DFT results

At the DFT-HSE06 level, a V_As× center (site 3 of 4) in rhombohedral Al5As6In (R3, #146) (24-atom cell) (remark: doubtful) shows a theoretical widest gap near the Fermi level of 0.841 eV and a net spin moment of the cell of 1 μB. At the DFT-HSE06 level, a Ti_i× center in monoclinic CuO5Ti2 (C2/c, #15) (32-atom cell) shows a theoretical widest gap near the Fermi level of 1.102 eV, a theoretical gap between filled and empty levels of 1.102 eV, a net spin moment of the cell of 0.000 μB and a largest spin moment on one atom of 0.000 μB.